Calculated properties

δ-yttrium(II) hydride [Fm$\bar{3}$m] by LDA => computed E$_g$ 0.0 eV
Ba$_2$SrMg [P4/mmm] by r2SCAN+D3(BJ) (remark: doubtful: it includes the strain energy of another functional's geometry) => enthalpy of formation 0.0 eV atom⁻¹
Ta2NbAsP2 [Cc] by LDA (remark: doubtful: it includes the strain energy of another functional's geometry) => enthalpy of mixing ΔH$_{mix}$ from the Fdd2 end members Nb$_3$AsP$_2$ and Ta$_3$AsP$_2$ -0.284 meV per atom
Be$_4$Zn$_2$S$_3$Se$_3$ [P3m1] by GGA-PBEsol => average volume per atom 17 Å³ per atom
InSb$_3$STe$_3$Se$_2$ [Cm] by r2SCAN+D3(BJ)-ATM => enthalpy of mixing ΔH$_{mix}$ from the Cm end members InSb$_3$STe$_5$ and InSb$_3$SSe$_5$ -11.15 meV per atom
CsRb$_2$Au$_3$Bi$_2$ [R$\bar{3}$m] by SCAN => hole effective mass (harmonic mean over directions) 0.359 m_0
Hf4CoSi [I422] by MACE-MPA-0 (machine-learned potential) => enthalpy of formation -0.5 eV atom⁻¹
Rb2HfCl2I4 [C2/m] by r²SCAN => hole effective mass (harmonic mean over directions) 1.308 m_0